Simulation summary

With PBE0-D4//rev-vdW-DF2, we obtain for the sublimation 1/2 Cu2(C10H21N2)2(s) → CuC10H21N2(g) (C10H21N2 has SMILES CCC(C)N=C(C)[N-]C(C)CC) (molecular solid, space group C2/c, 2 f.u. per primitive cell, ordered approximation to the disordered crystal) (remark: the same calculation in rev-vdW-DF2 missed its lab check on differences between like compounds; the crystal's structure is less sure, from a coarse mesh) a sublimation energy excluding zero-point and thermal contributions of 273.7 kJ mol⁻¹ and a ΔH_sub(298 K) of 268.0 kJ mol⁻¹.
Calculations on tBuCOOH adsorbed on hydroxylated monoclinic ZrO2(-111), with 4.5 bridging OH per nm² (undissociated, 0.75 molecules/nm²) with r2SCAN+rVV10 (remark: at best metastable, as a reacted form is lower in r2SCAN+rVV10) yield a Q_Bader(adsorbate), net of -0.03 e and a VL shift upon adsorption of -0.37 eV.
Calculations on scission of surface-bound NH₂NH into surface-bound NH₂ and NH on Cu(111) with r2SCAN+rVV10//rev-vdW-DF2 (remark: the same calculation in rev-vdW-DF2 missed its lab check) yield a forward activation barrier from the adsorbed reactant of 1.07 eV.
Calculations on the aqueous cleavage of the Si-N bond of Si(OSi(OH)3)(OH)2-NHSiH3 (a cluster model of nitride with silica on it) by OH⁻ (3 additional explicit H₂O, etchant at 1 mol L⁻¹, associative reaction path) with LC-ωPBE-D3(BJ)/SMD//B3LYP-D4 (remark: this method missed its lab check) yield a reactant-complex free energy at 25 °C, referenced to the free reactants of -23.0 kJ mol⁻¹, a Gibbs energy of activation for TS1 measured from the separated reactants (Si-O formation and H transfer, 25 °C) of 27.9 kJ mol⁻¹, a ΔG(INT1, adduct) at 25 °C relative to separated reactants of 5.3 kJ mol⁻¹, a relative Gibbs energy of TS2 (hydrogen transfer, 25 °C, separated reactants as zero) of 36.3 kJ mol⁻¹, a G(INT2, adduct) − G(separated reactants) at 25 °C of 6.3 kJ mol⁻¹ and a Gibbs free energy change from the separated reactants to the product complex at 25 °C of -44.7 kJ mol⁻¹.
With LDA on r2SCAN+rVV10 geometries, we obtain for a free-standing (101) film of 5 cation layers cut from tetragonal (P42/nmc) Hf0.5Zr0.5O2 (indexed on a 3.6 × 3.6 × 5.2 Å cell, Hf and Zr in alternate planes, with 3 H2O taken up on each face per 45 Å² cell) (remark: the same calculation in r2SCAN+rVV10 missed its lab check; it may have no barrier to the lower form; only metastable) a surface energy (mean of both faces, relative to the crystal and free H2O at 0 K) of -0.20 J/m² and a ΔE_ads per H₂O vs. the bare slab (exothermic if negative) of -1.541 eV.
With r2SCAN + Boltzmann transport, we obtain for CaNi₂P₂ in I4/mmm (remark: this method missed its lab check) a phonon-limited electrical resistivity along a at 373 K of 23.5 μΩ-cm, a phonon-limited electrical resistivity along c at 373 K of 12.4 μΩ-cm and a ρ_ph,avg at 373 K (average over directions) of 18.1 μΩ-cm.
Calculations on CaNi₂As₂ in I4/mmm (r2SCAN-relaxed structure) with LAK + Boltzmann transport with a constant mean free path (remark: the same calculation in r2SCAN missed its lab check) yield an ordinary R_H at 295 K (H ∥ a, low-field limit, negative if electron-like) of 1.65 ×10⁻¹⁰ m³/C, an ordinary part of the weak-field Hall coefficient at 295 K for H//c (R_H < 0 if electron-like) of -0.325 ×10⁻¹⁰ m³/C and a directionally averaged low-field Hall coefficient R_0 at T = 295 K of 0.992 ×10⁻¹⁰ m³/C.
Calculations on the third transition state in the aqueous cleavage of the Sn-O bond of Sn(OH)3-OZn(OH)(H2O)2 (a cluster model of an oxide of In, Ga, Zn or Sn, such as IGZO or ITO) by HF (3 further explicit waters, etchant at 1 mol/L, a path on which the metal first binds the new group; at this point: Sn-O breaks) with B3LYP-D4/C-PCM yield a r(Sn–O_leaving) of 3.329 angstrom and a magnitude of the imaginary wavenumber of 70 cm-1.
With PBEsol + non-self-consistent spin-orbit coupling on rescaled r2SCAN geometries, we obtain for a substrate-free layer, 4.12 nm thick, parallel to the (0001) plane of tungsten carbide (WC) in P6̄m2 (conduction along [11̄00] at 300 K, 29 layers of atoms, each face ending in tungsten) (remark: not checked against measurements) a width-normalized ballistic conductance of 17.6 G₀/nm, a ballistic conductance per unit cross-sectional area of 0.333 ×10¹⁵ S/m², a Sharvin conductance per unit area relative to the bulk value of 1.12 and a σ/σ_bulk (same constant τ) of 1.06.
With r2SCAN+rVV10, we obtain for the etch step (*O)2SiF(OH) + HCl(g) → (*O)SiClF(OH) + *OH (HCl breaking the Si-O back bond) on amorphous SiO2 with 4.1 OH per nm² (at a site where one Si atom starts bonded to F at 1.59, O at 1.59, O at 1.61, O at 1.63 Å, 1.45 nm² cell) (remark: one patch of a glass that a learned potential made; one site of one small amorphous model; the reference surface relaxed to a lower form; the surface is metastable, as it has a lower form) a length of the Si–Cl bond formed in the reaction, in the product geometry of 2.03 angstrom and a length of the O–H bond formed in the reaction, in the product geometry of 0.96 angstrom.
Calculations on a surface O atom (bonded to H and 2 Hf, and to Hf of the adsorbate; 0.5 Å below the adsorbate-free surface's top heavy atom) beside reacted HfBr4 (split into Br3Hf (on Hf and O) and Br (on Hf)) on hydroxylated (1̄11) surface of monoclinic HfO₂ with 2.3 terminal and 2.3 bridging OH groups per nm² (coverage = 0.76/nm2) with r2SCAN on r2SCAN+rVV10 geometries (remark: other products may be lower) yield a Bader effective charge of oxygen in the ground state of -1.34 e and a Bader charge on core-ionised O, counting the hole's positive charge of -0.85 e.
With harmonic transition-state theory on rev-vdW-DF2, we obtain for the reaction cyclo[C(CH2CH3)(O)CHCHCHCH]* → (EtCp)* + O* on Rh(211) (remark: this method missed its lab check on barriers) a log₁₀ of the forward rate constant k_f (s⁻¹) at 200 °C of 8.5, a log₁₀ of the forward rate constant k_f (s⁻¹) at 300 °C of 9.3, a log₁₀ of the forward rate constant k_f (s⁻¹) at 400 °C of 9.9 and a base-10 logarithm of the per-site reverse rate constant in s⁻¹ at 300 °C and unit coverages of -0.4.
Calculations on the reaction Ti(CH3CH(CH3)O)3(NH3)* → Ti(CH3CH(CH3)O)2(NH3)* + CH3CH(CH3)O* on N/Ti-terminated TiN(100) with harmonic transition-state theory on r2SCAN+rVV10//rev-vdW-DF2 (remark: the same calculation in rev-vdW-DF2 missed its lab check on barriers) yield a log₁₀ of the forward rate constant k_f (s⁻¹) at 200 °C of -1.1, a log₁₀ of the forward rate constant k_f (s⁻¹) at 300 °C of 1.4, a log₁₀ of the forward rate constant k_f (s⁻¹) at 400 °C of 3.1 and a base-10 logarithm of the per-site reverse rate constant in s⁻¹ at 300 °C and unit coverages of 7.9.
With LAK + Landauer transport, we obtain for O at the Σ5 (210)[001] symmetric tilt grain boundary in bcc Mo (interstitial, 1.13 solute atoms per nm²) (remark: the same calculation in r2SCAN missed its lab check on pure metals' clean boundaries; may not be converged) a solute-induced increase in specific grain boundary resistance of -0.017 fΩ m², a specific resistance of 0.974 fΩ m², an average probability of electron reflection of 53.2 % and a Landauer conductance per unit area of 0.5459 ×10¹⁵ S/m².
Calculations on aqueous Ge-Si scission with H₃PO₄ as the etching species (Ge(SiH₃)(OH)₂-SiH₃ cluster for SiGe) (1 M etchant, +3 explicit H2O, direct reaction, no adduct formed) with PBE0-D3(BJ)/SMD//B3LYP-D4 (remark: this method missed its lab check; the change with temperature is unreliable; ωB97M-V's barriers for Ge and SiGe are far above those from measured etch rates) yield a log10(k_Eyring/s⁻¹) per bond at 80 °C with 1 mol/L etchant of -11.1 and a log10(k_Eyring/s⁻¹) per bond at 160 °C with 1 mol/L etchant of -8.8.
With PBEsol ΔSCF on r2SCAN geometries, we obtain for the point defect V_As in zinc-blende gallium(III) arsenide in F4̄3m (charge +3, atom: As with 4 Ga at 2.39 to 2.50 Å, 4.1 Å from the defect) (remark: such values missed their lab check; one k-point can split like atoms by about 0.3 eV) an As 3d core-level shift relative to the perfect crystal of 0.72 eV.
With r2SCAN+rVV10, we obtain for single Pd atom on free-standing monolayer 1H-MoS₂ with a V_MoS6 vacancy complex (one Mo and its six S neighbours missing) (as adsorbed) (remark: this method missed its lab check) a distance of the atom from the monolayer mid-plane of 0.00 angstrom.
Calculations on tetragonal (P42/nmc) ZrO2 with Ce on 6.25% of the cation sites (clamped to the polar phase's (001) plane at -1% biaxial strain, in its own lowest orientation, one quasi-random Zr30Ce2O64 cell) with r2SCAN+rVV10 (remark: this method missed its lab check) yield an average low-frequency dielectric constant at constant strain of 43.3, a static permittivity normal to the film at fixed strain, with its fourfold axis in the film's plane of 57.2, a minimum principal static dielectric constant (clamped, constant strain) of 19.3, a middle eigenvalue of the static dielectric tensor at fixed strain of 53.4 and a maximum principal static dielectric constant, strain-clamped of 57.2.
With r2SCAN+rVV10, we obtain for polar orthorhombic (Pca21) HfO2 with uncompensated vacancies on 1.56% of the O sites (stress-free, Hf32O63 cell, lowest unconstrained path found for polarization reversal in 32 formula units) (remark: not checked against measurements; a path that begins at a vacancy wasn't tried) a transition-state energy for polarization switching, relative to the initial polar state of 61.2 meV per formula unit.
Calculations on an O atom (bonded to C and Al, and to Ti of the surface) of intact adsorbed AlMe2(OiPr) on bare (001) surface of C54-TiSi₂ (coverage = 0.64/nm2) with RPBE ΔSCF on r2SCAN+rVV10 geometries (remark: not checked against measurements; the thin slab distorts; the surface is metastable, as it has a lower form; a bond of the surface opens) yield a core-level O 1s binding-energy shift (relative to O bonded to C and Al in gaseous AlMe2(OiPr), after adding the adsorbate-free surface's work function) of -1.26 eV.
With ωB97M-V/SMD//B3LYP-D4 with no outer waters, we obtain for aqueous [WO2(C6H4O2)(OH)(H2O)]⁻ (distorted octahedral, singlet, ligand bound by 2 phenolic O; ligand, in any protonation state: catecholate) an energy of the highest occupied molecular orbital of -7.798 eV, a lowest unoccupied molecular orbital (LUMO) energy (state may be diffuse) of 0.865 eV, an implicit solvation energy of -282.3 kJ mol⁻¹ and a dipole moment (origin at the center of mass) of 8.86 D.
With PBE0-D3(BJ)//ωB97X-D3(BJ), we obtain for the gas-phase dissociative ionization e⁻ + Si(allyl)Me3 → SiMe3 + allyl⁺ + 2 e⁻ (remark: not checked against measurements) a thermochemical threshold at 0 K of 11.26 eV.
Calculations on oxygen hopping between interstitial positions in trinickel silicide (Ni₃Si) in Pm3̄m with RPBE + harmonic transition-state theory on rescaled r2SCAN geometries and vibrations (remark: not checked against measurements) yield a base-10 logarithm of the diffusivity D (m²/s) at 100 °C of -15.8, a base-10 logarithm of the diffusivity D (m²/s) at 400 °C of -11.6, a base-10 logarithm of the diffusivity D (m²/s) at 800 °C of -9.6, an activation energy for diffusion from the Arrhenius slope at 400 °C of 0.71 eV and a log₁₀ of the diffusivity prefactor in m²/s at 400 °C of -6.2.
With r2SCAN meta-GGA, we obtain for an Ag atom occupying a N lattice site in TiAlN2 in I4_1/amd, tetragonal (alloy with an ordered atomic arrangement) a QTAIM atomic charge q(Ag) of -1.07 e, an Ag magnetic moment of 0.0 μ_B, a V_rel of 17.4 Å³, a shortest Ag-Al interatomic distance of 2.26 angstrom, a shortest Ag-Ti interatomic distance of 2.35 angstrom and a shortest Ag-N interatomic distance of 2.71 angstrom.